Computed values

| crystal | space group | system | functional | peak figure of merit with holes at 300 K for the calculated lattice |
|---|---|---|---|---|
| cadmium indium tin phosphide CdIn₂SnP₄ | I4̄2m | temperature: 300, bands: hse06, carriers: holes, doping: 19 | derived from AMSET without the carriers' screening of phonons (r2SCAN's bands fitted to HSE06's, with spin-orbit coupling), and from the phonons' Boltzmann equation (r2SCAN+rVV10) | 0.0209 |
| Ga₄SiSb₂Te | I4̄2m | - | derived from AMSET without the carriers' screening of phonons (r2SCAN's bands fitted to HSE06's, with spin-orbit coupling), and from the phonons' Boltzmann equation (r2SCAN+rVV10) | 0.0398 |
| Ag₂MgGeSe₄ | I4̄ | - | derived from AMSET without the carriers' screening of phonons (r2SCAN's bands fitted to HSE06's, with spin-orbit coupling), and from the phonons' Boltzmann equation (r2SCAN+rVV10) | 0.233 |
| copper beryllium gallium telluride CuBe₂GaTe₄ | I4̄2m | - | derived from AMSET without the carriers' screening of phonons (r2SCAN's bands fitted to HSE06's, with spin-orbit coupling), and from the phonons' Boltzmann equation (r2SCAN+rVV10) | 0.0163 |
| Mg₅SeS₄ | I4/mmm | - | derived from AMSET without the carriers' screening of phonons (r2SCAN's bands fitted to HSE06's, with spin-orbit coupling), and from the phonons' Boltzmann equation (r2SCAN+rVV10) | 0.013 |
| wurtzite-stannite copper cadmium germanium sulfide | - | - | derived from AMSET without the carriers' screening of phonons (r2SCAN's bands fitted to HSE06's, with spin-orbit coupling), and from the phonons' Boltzmann equation (r2SCAN) | 0.053 |
| Sc2GeTe4 | C2/m | - | derived from AMSET without the carriers' screening of phonons (r2SCAN's bands fitted to HSE06's, with spin-orbit coupling), and from the phonons' Boltzmann equation (r2SCAN+rVV10) | 0.1228 |
| chalcopyrite silver indium telluride | - | - | derived from AMSET without the carriers' screening of phonons (r2SCAN's bands fitted to HSE06's, with spin-orbit coupling), and from the phonons' Boltzmann equation (r2SCAN+rVV10) | 0.162 |
| cadmium beryllium sulfide CdBeS₂ | Pna2₁ | - | derived from AMSET without the carriers' screening of phonons (r2SCAN's bands fitted to HSE06's, with spin-orbit coupling), and from the phonons' Boltzmann equation (r2SCAN+rVV10) | 0.015 |
| copper mercury aluminum telluride CuHg₂AlTe₄ | I4̄ | temperature: 300 | derived from AMSET without the carriers' screening of phonons (r2SCAN's bands fitted to HSE06's, with spin-orbit coupling), and from the phonons' Boltzmann equation (r2SCAN+rVV10) | 0.193 |
| mercury cadmium sulfide HgCd₂S₃ | Cmc2₁ | temperature: 300, bands: hse06, carriers: holes, doping: 19 | derived from AMSET without the carriers' screening of phonons (r2SCAN's bands fitted to HSE06's, with spin-orbit coupling), and from the phonons' Boltzmann equation (r2SCAN+rVV10) | 0.1124 |
| silver mercury aluminum telluride AgHg₂AlTe₄ | I4̄2m | - | derived from AMSET without the carriers' screening of phonons (r2SCAN's bands fitted to HSE06's, with spin-orbit coupling), and from the phonons' Boltzmann equation (r2SCAN+rVV10) | 0.296 |
| niobium palladium selenide Nb₂Pd₃Se₈ | Pbam | - | derived from AMSET without the carriers' screening of phonons (r2SCAN's bands fitted to HSE06's, with spin-orbit coupling), and from the phonons' Boltzmann equation (r2SCAN) | 0.0487 |
| tantalum nickel selenide Ta₂Ni₃Se₈ | Pbam | - | derived from AMSET without the carriers' screening of phonons (r2SCAN's bands fitted to HSE06's, with spin-orbit coupling), and from the phonons' Boltzmann equation (r2SCAN) | 0.081 |